Task: estimate the PET-MAD-S 1.6 (machine-learned potential) result for Si₄GeSn₃ (Cm, #8).
Answer: G_Hill 34.62 GPa, Young's modulus (Voigt–Reuss–Hill average) 87.65 GPa, ν_VRH 0.266, empirical Vickers hardness estimate 5.227 GPa, polycrystalline longitudinal elastic wave velocity vl 4.977 km/s and isotropic aggregate VS 2.811 km/s

Q: What does PBE+D4 give for InBNP (P3m1, #156)?
A: The G_Hill is 75.60 GPa, the Young's modulus (Voigt–Reuss–Hill average) is 190.4 GPa, the c11 is 244.9 GPa, the c12 is 67.00 GPa, the c13 is 51.69 GPa and the c33 is 369.6 GPa.

Task: estimate the EAM (force field) result for CuNiCo (P3m1, #156).
Answer: G_Hill 70.31 GPa, Young's modulus (Voigt–Reuss–Hill average) 183.2 GPa, c11 275.9 GPa, c12 108.6 GPa, c13 82.74 GPa and c33 291.1 GPa

Task: estimate the PET-OMat-S (machine-learned potential) result for Al₃NiRhRu (P4mm, #99).
Answer: G_Hill 101.8 GPa, Young's modulus (Voigt–Reuss–Hill average) 256.8 GPa, c11 292.0 GPa, c12 126.1 GPa, c13 114.5 GPa and c33 317.9 GPa